First-principles data

compound, system, method, remark, thermodynamic transition level ε(0/-1) referenced to the valence band maximum of monoclinic ZrO₂ [eV]
"near-interface V_O, monoclinic ZrO₂(001) on amorphous SiO₂", "0.6 Å from interface 2 in a-SiO₂, coordinated by 1 Si and 1 Zr", TASK, one site in one model; the same calculation in HSE06 missed its lab check, 4.42